First-principles data

Crystal	Case	Theory	Nearest-neighbor Zn–N distance (2 N atoms) [Å]	Zn–N bond-stretching force constant (2 nearest N neighbours) [eV/Å²]	d(Zn–N) for the 3rd–4th nearest N atoms [Å]	Zn–N stretching force constant for the 3rd to 4th nearest N atoms [eV/Å²]	Shortest Zn–B interatomic distance [Å]	Bond-stretching force constant k between Zn and its nearest B neighbor [eV/Å²]
cubic boron nitride	Zn_i center, charge +2	r2SCAN	1.75	27.4	1.93	10.6	2.02	9.6